Calculated properties

According to ωB97X-D3(BJ), gaseous SiH3Cl⁺ (doublet, cation of: chlorosilane) has a largest H-Si-H angle of 124 degrees.